Calculated properties

r2SCAN+U+rVV10 predicts that Cr₈Mg₃SrF₄₈ (P-1, No. 2) has a calculated band gap of 0.7 eV.